Calculated properties

| compound | space group | system | method | result |
|---|---|---|---|---|
| Sr0.65Ca0.35WO4 | #88 | random alloy | HSE06 | energy of the lowest conduction band near the k-point (0.36, 0.54, 0) above the valence-band top 6.14 eV |
| Zn(In0.75Al0.25)2Te4 | #82 | random alloy | HSE06 | bandgap to the lowest conduction state at the zone-edge wave vector (0, 0, 1) 2.07 eV; bandgap to the lowest conduction state at the zone-edge wave vector (0.5, 0.5, 0) 2.09 eV |
| GaPAs (89.3% As) | #186 | random alloy | HSE06 | energy of the lowest conduction band near the k-point (0.45, 0, 0.33) above the valence-band top 1.78 eV |
| LiNb0.75Ta0.25O3 | #161 | random alloy | HSE06 | band gap to the lowest conduction state at the zone centre (Γ) 5.10 eV; energy of the lowest conduction band near the k-point (0, 0.12, 0.01) above the valence-band top 5.14 eV; energy of the lowest conduction band near the k-point (0.26, 0.27, 0.64) above the valence-band top 5.14 eV; bandgap to the lowest conduction state at the zone-edge wave vector (0, 0.5, 1) 5.18 eV; energy of the lowest conduction band near the k-point (0.23, 0.13, 0.13) above the valence-band top 5.23 eV |
| Sr1.5Ba1.5V2O8 | #166 | random alloy | HSE06 | energy of the lowest conduction band near the k-point (0.38, 0, 1.13) above the valence-band top 5.42 eV; band gap to the lowest conduction state at the zone centre (Γ) 5.63 eV |
| (Lu0.1Sc0.9)2Si2O7 | #12 | random alloy | HSE06 | bandgap to the lowest conduction state at the zone-edge wave vector (0, 1, 0.5) 6.84 eV |
| Cd0.875Zn0.125GeP2 | #122 | random alloy | HSE06 | bandgap to the lowest conduction state at the zone-edge wave vector (0.5, 0.5, 0) 1.94 eV; energy of the lowest conduction band near the k-point (0.14, 0, 1) above the valence-band top 2.06 eV |
| Mg0.5Zn0.5V2O6 | #12 | random alloy | HSE06 | bandgap to the lowest conduction state at the zone-edge wave vector (0.5, 0.5, 0) 4.00 eV; energy of the lowest conduction band near the k-point (0.47, 0.36, 0.34) above the valence-band top 4.01 eV; bandgap to the lowest conduction state at the zone-edge wave vector (0, 0, 0.5) 4.10 eV; energy of the lowest conduction band near the k-point (0.83, 0, −0.24) above the valence-band top 4.32 eV |
| Cu2CdGeTe2.5Se1.5 | I-42m | random alloy | HSE06 | bandgap to the lowest conduction state at the zone-edge wave vector (0.5, 0.5, 0) 0.87 eV |
| Bi3.571Sb0.429GeTe7 | #164 | random alloy | HSE06 | Ec(L) − E_VBM 1.10 eV; energy of the lowest conduction band near the k-point (0.34, 0, 0.32) above the valence-band top 1.15 eV; energy of the lowest conduction band near the k-point (0, 0.15, 0.13) above the valence-band top 1.20 eV |
| Bi3SbGeTe7 | #164 | random alloy | HSE06 | Ec(L) − E_VBM 1.03 eV; energy of the lowest conduction band near the k-point (0.34, 0, 0.32) above the valence-band top 1.09 eV; energy of the lowest conduction band near the k-point (0, 0.15, 0.13) above the valence-band top 1.13 eV |
| CdSi(As0.107P0.893)2 | #122 | random alloy | HSE06 | energy of the lowest conduction band near the k-point (0.13, 0, 1) above the valence-band top 2.31 eV |